At the GGA-PBEsol level, an ordered TlCl$_{0.6}$Br$_{0.4}$(010) slab (C2/m) (8.8 Å film) shows a specific surface energy of 0.14 J/m2. At the MACE-MPA-0 (machine-learned potential) level, a HfCrRuAl(110) slab (F$\bar{4}$3m) (6.6 Å film) shows a specific surface energy of 1.79 J/m2. At the r²SCAN+rVV10 level, the (100) surface of CoSn2 (I4/mcm) (9.4 Å film) shows a specific surface energy of 1.10 J/m2. At the GGA-PBEsol level, a LaScNi$_2$Si$_2$(11$\bar{2}$0) slab (P$\bar{3}$m1) (8.2 Å film) shows a specific surface energy of 1.73 J/m2. According to GGA-PBEsol, a ZrTiN(100) slab (Pmn2$_1$) (7.9 Å film) has a specific surface energy of 2.53 J/m2. At the LDA level, a La$_2$PdCuGe$_2$(11$\bar{2}$0) slab (P$\bar{6}$m2) (6.4 Å film) (remark: doubtful: it includes the strain energy of another functional's geometry) shows a specific surface energy of 1.41 J/m2. At the r²SCAN+rVV10 level, a Pb$_2$SeO$_4$F$_2$(110) slab (C2/c) (8.7 Å film) shows a specific surface energy of 0.43 J/m2. According to LDA, a Mg$_3$PdAu(001) slab (Cmcm) (9.4 Å film) (remark: doubtful: it includes the strain energy of another functional's geometry) has a specific surface energy of 1.21 J/m2. According to GGA-PBEsol, the (100) surface of WTiSi2 (Pmn21) (7.9 Å film) has a specific surface energy of 2.16 J/m2. According to GGA-PBEsol, a WPt$_4$Cu$_3$(100) slab (I4/mmm) (5.8 Å film) has a specific surface energy of 2.42 J/m2. At the PET-MAD-S 1.6 (machine-learned potential) level, a MoPt$_2$Ag(110) slab (P4/mmm) (3.9 Å film) shows a specific surface energy of 2.03 J/m2. At the HSE level, an ordered Cd$_{0.4}$Zn$_{0.6}$S(100) slab (C2) (8.8 Å film) shows a specific surface energy of 0.86 J/m2. At the r²SCAN level, a FeCo$_2$Al$_8$(001) slab (Immm) (5.3 Å film) (remark: not the ground state; doubtful: it includes the strain energy of another functional's geometry) shows a specific surface energy of 1.96 J/m2. At the N12 level, a CuAlSTe(010) slab (Cc) (7.9 Å film) (remark: doubtful: it includes the strain energy of another functional's geometry) shows a specific surface energy of 0.33 J/m2. According to PET-OMAD-S (machine-learned potential), the (110) surface of Ti3Mo (Imma) (9.0 Å film) has a specific surface energy of 1.87 J/m2. According to PET-OMat-S (machine-learned potential), the (010) surface of Co2AgCu2Al5 (Cm) (8.0 Å film) has a specific surface energy of 1.41 J/m2.